Simulation summary

compound & space group & method & remark & result \\
\hline
Sr₂NiPd₃Ge₄ & P4̄m2 & r2SCAN meta-GGA & - & Sr 4d projected DOS at the Fermi level (states/eV per Sr atom) 0.41; Ni 3d projected DOS at the Fermi level (states/eV per Ni atom) 0.73; Pd 4d projected DOS at the Fermi level (states/eV per Pd atom) 0.27; Ge 4s projected DOS at the Fermi level (states/eV per Ge atom) 0.049; Ge 4p projected DOS at the Fermi level (states/eV per Ge atom) 0.51 \\
CaSb & P6̄2m & r²SCAN+rVV10 & - & interband ε_2 at 0.5 eV 2.3; interband ε_2 at 0.75 eV 10; interband ε_2 at 1 eV 8.0; interband ε_2 at 1.25 eV 8.1; interband ε_2 at 1.5 eV 13; interband ε_2 at 2 eV 3.2 \\
Pd₈Sb₂As & C2/m & r2SCAN meta-GGA & - & As 4s PDOS per atom integrated over occupied states 1.6; DOS-weighted average of E − E_F over occupied As 4s states -12.31 eV; As 4p PDOS per atom integrated over occupied states 3.5; DOS-weighted average of E − E_F over occupied As 4p states -4.94 eV \\
barium tetrafluorostannate & R3̄m & r2SCAN meta-GGA & - & electron density-of-states effective mass 0.64 mₑ; N_C (300 K) 1.3e+19 per cm³; energy of the next conduction band above the lowest one 1.82 eV; hole effective mass 3.7 mₑ; density-of-states mass m_d* for holes 11 mₑ; effective DOS N_v (T = 300 K) 9e+20 per cm³ \\
TiIBr & Pmn21 & r²SCAN+U+rVV10 & - & magnitude of the spin contribution to the titanium magnetic moment in the presence of SOC 1.62 μB \\
Ba₂Pt₆AlSi & R3̄m & r2SCAN meta-GGA & - & average interband ε₂ between 800 and 2500 nm 28 \\
C₁₆H₁₁F₃O & P1̄ & r²SCAN+rVV10 & - & energy separation between the two highest valence bands 0.04 eV \\
MgZr₄Pd₅ & P4/mmm & r2SCAN meta-GGA & - & ρ × λ (worst axis) 13.5 ×10⁻¹⁶ Ω m² \\
SrRh6Sn6 & Immm & r2SCAN meta-GGA & - & Rh 4d PDOS per atom integrated over occupied states 8.4; DOS-weighted average of E − E_F over occupied Rh 4d states -2.46 eV; Sn 5s PDOS per atom integrated over occupied states 1.4; DOS-weighted average of E − E_F over occupied Sn 5s states -7.78 eV; Sn 5p PDOS per atom integrated over occupied states 2.6; DOS-weighted average of E − E_F over occupied Sn 5p states -3.48 eV \\
Tl₃NiMn₂F₉ & P3̄m1 & r²SCAN+U & - & electron density-of-states effective mass 1.5 mₑ; N_C (300 K) 4.6e+19 per cm³; CB1–CB2 separation within the CBM spin channel 0.50 eV; hole effective mass 22 mₑ; density-of-states mass m_d* for holes 29 mₑ; effective DOS N_v (T = 300 K) 3.9e+21 per cm³ \\
Hf6Sn2Si & P-62m & r2SCAN meta-GGA & - & color coordinate L* 80; CIELAB a* -5; b* 14; C* value in CIELAB color space 15 \\
Ca2Rh4AuSb3 & P-4m2 & r2SCAN meta-GGA & - & reflectance at a wavelength of 450 nm 49 %; reflectance at a wavelength of 550 nm 50 %; reflectance at a wavelength of 633 nm 52 %; reflectance at a wavelength of 650 nm 53 % \\
Na₂Hf(OH)₆ & R3̄ & r²SCAN+rVV10 shifted to the HSE06 gap & - & long-wavelength index of refraction 1.60; electronic contribution to the dielectric constant 2.57; real part of the complex refractive index at 589 nm 1.62; long-wavelength Δn 0.016; optical anisotropy Δn (589 nm) 0.012; Abbe's number 57 \\
Ca₂BiSbO₆ & R3 & r²SCAN shifted to the HSE06 gap & - & absorption threshold for vertical transitions at α = 1 μm⁻¹ 3.95 eV; calculated absorption edge offset above E_g 0.31 eV; absorption threshold for vertical transitions at α = 10 μm⁻¹ 4.16 eV; direct optical absorption coefficient α at λ = 589 nm 0.00 per μm; maximum theoretical PV efficiency for a 0.5-micrometer-thick absorber (direct absorption only) 0.0 % \\
Ca₃MoN₃ & Cmcm & HSE06 hybrid DFT & - & size of the largest magnetic moment inside any molybdenum atomic sphere 0.33 μB \\
Ca₂NpIr₃ & R3̄m & r2SCAN meta-GGA & - & atomic volume 19.8 Å³ per atom \\
Hf3TaNi2 & Fmm2 & r2SCAN meta-GGA & - & interband ε_2 at 0.5 eV 127; interband ε_2 at 0.75 eV 91; interband ε_2 at 1 eV 54; interband ε_2 at 1.25 eV 44; interband ε_2 at 1.5 eV 35; interband ε_2 at 2 eV 23 \\
Mg₄PdAg₃ & P4/mmm & r2SCAN meta-GGA & metallic, and in good metals electrons carry most of the heat & Pugh's ratio B/G 2.45; longitudinal elastic wave velocity (v_l) 4.35 km/s; transverse sound velocity 2.23 km/s; mean sound velocity v_m 2.50 km/s; Debye temperature T_D 287 K; glass limit of κ_lat 0.73 W/m·K \\
BaZrBi₂ & R3̄m & r²SCAN+rVV10 & - & unscreened Drude plasma energy 2.24 eV; minimum Drude plasma frequency over polarization directions 1.94 eV; lowest plasmon energy 11.63 eV; solar absorptance of an opaque sample 56 %; daylight transmission at 10 nm thickness 38 %; spectral width of the hyperbolic regime 0.00 eV \\
Y₆RhTe₂ & P6̄2m & r²SCAN+rVV10 & - & shortest Y–Rh distance 2.83 angstrom; shortest Y–Te distance 3.23 angstrom \\
La₃AgAl₂ & P4/mmm & r2SCAN meta-GGA & - & ρ × λ (worst axis) 26.7 ×10⁻¹⁶ Ω m² \\
LaYAs₂ & P4/mmm & r²SCAN+rVV10 & - & ⟨V_Bader⟩(La) 21.7 Å³; ⟨V_Bader⟩(Y) 16.7 Å³; ⟨V_Bader⟩(As) 34.9 Å³ \\
Th₃Al₂ & P4/mbm & r2SCAN meta-GGA & - & ⟨V_Bader⟩(Th) 29.7 Å³; ⟨V_Bader⟩(Al) 24.2 Å³ \\
In₂AlP₃ & I4̄m2 & r²SCAN shifted to the HSE06 gap & - & RI at 589 nm (polarization ⊥ c) 3.31; index of refraction along c at a wavelength of 589 nm 3.25 \\